According to DFT-r2SCAN, Zr4NiAu in P4/mcc has a mean Zr Bader volume of 18.9 Å^3, a mean Ni Bader volume of 19.2 Å^3 and a mean Au Bader volume of 24.1 Å^3.
At the r2SCAN+U level, SrCaFe2O5 in Pna21 shows a net spin moment of 0.0 μB/atom.
At the DFT-r2SCAN level, Y3MgRhIr2In2 in Amm2 shows a plasma energy of 2.98 eV, a root-mean-square Fermi velocity of 3.38 ×10⁵ m/s, a resistivity–mean free path product (ρλ) of 21.0 ×10⁻¹⁶ Ω m², a minimum plasma frequency of 2.56 eV, a largest intraband plasma frequency of 3.63 eV and a product of resistivity and electron mean free path along the most favourable axis of 13.6 ×10⁻¹⁶ Ω m².
At the DFT-r2SCAN level, beta-RbNdMo2O8 shows a bulk modulus B of 32 GPa.
At the DFT-r2SCAN level, Sc4MgC2Te in P-6m2 shows a D(EF) of 0.31 per eV per atom.
At the DFT-r2SCAN level, Ta2Ni3Al in P63/mmc shows an ε2^inter(3 eV) of 14 and an ε2^inter(5 eV) of 8.3.
According to DFT-r2SCAN, B4TeO8 in C2/c has a hole mass 7° off the ab-plane normal of 1.1 m₀, a hole effective mass along the b axis of 5.9 m₀ and a mh* (7° from a) of 7.9 m₀.
At the DFT-r2SCAN level, Rh2Pd3Pt3 in Pmmm shows a net spin moment of 0.5 μB/atom.
At the DFT-HSE06 level, SrAgScSe3 in P21/m shows a computed min. direct gap of 1.55 eV and a computed band gap including spin-orbit coupling of 1.40 eV.
According to DFT-HSE06, FeNiIr2 in C2/m has a computed VBM–CBM gap of 0.0 eV.
At the DFT-r2SCAN level, Sr3Ga11 in Immm shows a Sr 4d partial density of states at the Fermi level per eV per Sr atom of 0.32, a Ga 4s partial density of states at the Fermi level per eV per Ga atom of 0.074 and a Ga 4p partial density of states at the Fermi level per eV per Ga atom of 0.25.
According to r2SCAN+U, Ac3Al2MoO9 in P-3m1 has an Al-site Vzz of 0.093 ×10²¹ V/m², an asymmetry parameter η of the Al EFG tensor of 0.02, a magnitude of the Al quadrupole coupling constant of 0.331 MHz, a max. NQR freq. (Al) of 0.099 MHz, a Mo-site Vzz of -1.28 ×10²¹ V/m² and an asymmetry parameter η of the Mo EFG tensor of 0.05.
At the DFT-r2SCAN level, Ta2V4Ga3C3 in C2/c shows a D(EF) of 0.55 per eV per atom.
At the DFT-r2SCAN level, Ag2SnF7 in C2/c shows a number of 2p electrons per fluorine atom in filled states of 5.6 and a band center ε_2p − E_VBM of occupied F states of -3.62 eV.
According to DFT-r2SCAN, Sc12Co6Al in Im-3 has a magnetization of 0.029 T and a P(EF) of -32 %.
According to r2SCAN shifted to the HSE06 gap, Tb3Si2S8I in C2/c has a n(0) of 2.46, a high-frequency relative permittivity of 6.03, a refractive index n (λ = 589 nm) of 2.58, a birefringence Δn at long wavelengths of 0.009, a birefringence at 589 nm of 0.014 and an Abbe coefficient of 16.
At the DFT-r2SCAN level, Zr6ZnIn5 in Cmmm shows an ε2^inter(0.5 eV) of 38, an ε2^inter(0.75 eV) of 26, an ε2^inter(1 eV) of 21, an ε2^inter(1.25 eV) of 18, an ε2^inter(1.5 eV) of 17 and an ε2^inter(2 eV) of 16.
According to r2SCAN+U+rVV10, Cs3Pb2CuCl9 in C2/m has a Bader partial charge averaged over Cs sites of 0.89 e, a Bader partial charge averaged over Pb sites of 1.32 e, a Bader partial charge averaged over Cu sites of 1.01 e and a Bader partial charge averaged over Cl sites of -0.70 e.
At the r2SCAN+U level, KFeInF6 in C2/c shows a magnetization of 0.31 T.
At the DFT-r2SCAN level, Sr12Ag6Al in Im-3 shows a Sr-site Vzz of 2.32 ×10²¹ V/m², an asymmetry parameter η of the Sr EFG tensor of 0.94, a magnitude of the Sr quadrupole coupling constant of 17.1 MHz, a max. NQR freq. (Sr) of 2.64 MHz, an Ag-site Vzz of 7.09 ×10²¹ V/m² and an asymmetry parameter η of the Ag EFG tensor of 0.20.
At the DFT-r2SCAN level, RbAcTa2O7 in P4/mmm shows an electron effective mass m* of 0.57 m₀.
At the DFT-r2SCAN level, Ba5Ga5Bi in P-6m2 (remark: metallic, and in good metals electrons carry most of the heat) shows a K/μ of 1.46, a longitudinal wave velocity of 3.19 km s⁻¹, a shear sound velocity of 1.91 km s⁻¹, a mean sound velocity vm of 2.11 km s⁻¹, a Debye temperature TD of 199 K and a minimum lattice thermal conductivity of 0.39 W/m-K.
According to r2SCAN+U, Ba3In2NpO9 in P-3m1 has an In-site Vzz of 1.50 ×10²¹ V/m², an asymmetry parameter η of the In EFG tensor of 0.01, a magnitude of the In quadrupole coupling constant of 28.1 MHz and a max. NQR freq. (In) of 4.68 MHz.
At the DFT-r2SCAN level, Ti3Ni2Si4 in C2/m shows an ε2^inter(0.5 eV) of 60, an ε2^inter(0.75 eV) of 42, an ε2^inter(1 eV) of 33, an ε2^inter(1.25 eV) of 29, an ε2^inter(1.5 eV) of 24 and an ε2^inter(2 eV) of 18.